{"formula": "FeBiI", "sg": "Pmn21", "case": "(100) surface, 3.7 Å film", "xc": "PBEsol", "specific surface energy [J/m²]": 0.5}
{"formula": "Hf2CoNi2PtSi4", "sg": "Cm", "xc": "PBEsol", "mean atomic volume [Å³/atom]": 14}
{"formula": "monoclinic ordered Sb2S1.5Te1.5", "sg": "#8", "case": "two-dimensional crystal, number of layers: 1", "xc": "MACE-MPA-0+D3(BJ) (machine-learned potential)", "cleavage energy E_cl [J/m²]": 0.4}
{"formula": "α-PtO2", "sg": "P-3m1", "case": "sheet, 1 layer", "xc": "HSE06@PBE", "calculated lowest direct band-gap energy E_dir [eV]": 3.762}
{"formula": "Sc2InN3", "sg": "I4/mmm", "xc": "r2SCAN", "calculated widest gap in the density of states around E_F [eV]": 0.953, "calculated gap between the highest occupied and lowest unoccupied levels [eV]": 0.953}
{"formula": "monoclinic YScTa2O8", "sg": "#3", "xc": "PBEsol", "remark": "doubtful", "electron effective mass m* [m₀]": 1.75}
{"formula": "rhombohedral ordered Cd0.5Hg0.5S", "sg": "#160", "case": "point defect P_S (next to 3 Cd and 1 Hg), 1 of 14 replaced", "xc": "LDA", "remark": "doubtful", "total spin magnetic moment of the cell [μB]": 0.167, "maximum spin magnetic moment on a single atom [μB]": 0.054}
{"formula": "tetragonal YSc2InN4", "sg": "#119", "case": "neutral point defect Vac_In, referenced to the elemental phases, 40 atoms per supercell, biaxial ε_∥ = -0.75% in (001)", "xc": "r2SCAN", "defect formation energy [eV]": 4.8}